Computed values

[LDA] wurtzite Al₀.₆₇Sc₀.₃₃N:O with 6.25% anion-site substitution and 2.08% of cation sites vacant for charge compensation, fully relaxed Al₃₁Sc₁₆N₄₅O₃ supercell, one special quasi-random structure: c-axis longitudinal speed of sound under open-circuit conditions = 8.40 km s⁻¹
[LAK on r2SCAN geometries] GaAs (F-43m) with Zn on 1.56% of the Ga sites (3.4×10²⁰ cm⁻³), periodic array of neutral dopants, at the undoped r2SCAN lattice, no spin-orbit coupling (remark: the same calculation in HSE06 missed its lab check): theoretical doped-minus-undoped band gap difference using the host-like band edges = -0.025 eV
[rev-vdW-DF2] Ru(EtCp)2 adsorbed on Ru(0001): ΔZPE of adsorption = -0.08 eV, Bader net charge Q_ads = 0.02 e, ΔΦ (after minus before adsorption) at one adsorbate per 1.59 nm² = -1.31 eV, highest harmonic wavenumber of the adsorbate = 3149 cm⁻¹
[r2SCAN-D4//ωB97X-D3(BJ)] dissociative electron capture by gaseous SeCl(NH₂) to give Se(NH₂) + Cl⁻ (remark: not checked against measurements): 0 K thermochemical threshold energy = -0.97 eV